Relaxed structures from a DFT study of the reaction Rh(acac)(CO)2* → Rh(CH3C(O)CHC(CH2)O)(CO)2* + H* on Rh(111) precovered with 11.4 Al per nm²

They can include metastable forms and reference structures, such as a clean host or a free molecule. Learned potentials proposed many of the starting structures, and made any amorphous part.

A slab (Al18Rh100), relaxed in rev-vdW-DF2 with the first 50 atoms held:
118
Lattice="13.4753 0 0 -6.7377 11.67 0 0 0 25" pbc="T T F"
Rh 0 1.556 6
Rh 2.695 1.556 6
Rh 5.39 1.556 6
Rh 8.085 1.556 6
Rh 10.78 1.556 6
Rh -1.347 3.89 6
Rh 1.348 3.89 6
Rh 4.043 3.89 6
Rh 6.738 3.89 6
Rh 9.433 3.89 6
Rh -2.695 6.224 6
Rh 0 6.224 6
Rh 2.695 6.224 6
Rh 5.39 6.224 6
Rh 8.085 6.224 6
Rh -4.043 8.558 6
Rh -1.347 8.558 6
Rh 1.348 8.558 6
Rh 4.043 8.558 6
Rh 6.738 8.558 6
Rh -5.39 10.892 6
Rh -2.695 10.892 6
Rh 0 10.892 6
Rh 2.695 10.892 6
Rh 5.39 10.892 6
Rh 1.348 0.778 8.2
Rh 4.043 0.778 8.2
Rh 6.738 0.778 8.2
Rh 9.433 0.778 8.2
Rh 12.128 0.778 8.2
Rh 0 3.112 8.2
Rh 2.695 3.112 8.2
Rh 5.39 3.112 8.2
Rh 8.085 3.112 8.2
Rh 10.78 3.112 8.2
Rh -1.347 5.446 8.2
Rh 1.348 5.446 8.2
Rh 4.043 5.446 8.2
Rh 6.738 5.446 8.2
Rh 9.433 5.446 8.2
Rh -2.695 7.78 8.2
Rh 0 7.78 8.2
Rh 2.695 7.78 8.2
Rh 5.39 7.78 8.2
Rh 8.085 7.78 8.2
Rh -4.043 10.114 8.2
Rh -1.347 10.114 8.2
Rh 1.348 10.114 8.2
Rh 4.043 10.114 8.2
Rh 6.738 10.114 8.2
Rh 4.049 2.329 10.346
Rh 2.69 9.334 10.343
Rh 2.697 0.002 10.353
Rh 5.397 0.002 10.363
Rh 10.781 0.006 10.367
Rh 1.346 2.336 10.367
Rh 6.732 2.337 10.366
Rh 9.428 2.334 10.359
Rh 12.126 2.33 10.364
Rh 0.004 4.665 10.362
Rh 2.697 4.673 10.372
Rh 5.395 4.664 10.358
Rh 8.085 4.668 10.372
Rh 10.77 4.673 10.357
Rh -1.351 7.007 10.359
Rh 1.35 7.006 10.357
Rh 4.053 6.999 10.373
Rh 6.738 7 10.362
Rh 9.435 6.988 10.362
Rh -5.39 9.335 10.365
Rh -2.689 9.331 10.355
Rh 0.005 9.335 10.381
Rh 5.399 9.331 10.37
Rh -6.738 11.668 10.383
Rh 1.344 11.665 10.36
Rh 2.68 1.565 12.557
Rh 8.09 1.552 12.559
Rh 10.754 1.56 12.64
Rh -1.357 3.88 12.556
Rh 4.04 3.899 12.557
Rh 6.717 3.894 12.639
Rh 9.419 3.878 12.599
Rh 0.015 6.228 12.556
Rh 2.698 6.223 12.619
Rh 5.391 6.225 12.633
Rh 8.061 6.241 12.608
Rh -4.047 8.567 12.556
Rh -1.349 8.561 12.631
Rh 1.369 8.552 12.63
Rh 4.046 8.561 12.577
Rh 6.729 8.552 12.634
Rh -2.709 10.888 12.557
Rh -0.006 10.9 12.628
Rh 2.697 10.898 12.579
Rh 5.395 10.897 12.604
Rh -0.009 1.574 12.679
Rh 5.368 1.562 12.684
Rh 1.336 3.906 12.65
Rh -2.697 6.225 12.663
Rh -5.376 10.887 12.673
Al 2.845 9.385 14.546
Al 9.242 0.704 14.571
Al 12.004 0.73 14.623
Al 1.509 0.869 14.623
Al 6.856 2.28 14.591
Al 3.816 2.485 14.571
Al -0.104 3.272 14.613
Al 10.803 4.447 14.567
Al 8.021 4.732 14.578
Al 4.082 5.303 14.588
Al 1.312 5.658 14.589
Al -1.242 6.953 14.577
Al 9.315 7.159 14.575
Al 5.292 7.772 14.593
Al 0.077 9.343 14.601
Al -3.795 9.951 14.591
Al 6.715 10.077 14.624
Al -1.478 11.578 14.595
